Simulation summary

| Crystal | Space group | Functional | Bulk modulus B [GPa] |
|---|---|---|---|
| K2LiVO4 | P21/c, no. 14 | PBEsol | 34 |
| Ga2O2NCl5 | P-1 | r2SCAN+rVV10 | 10 |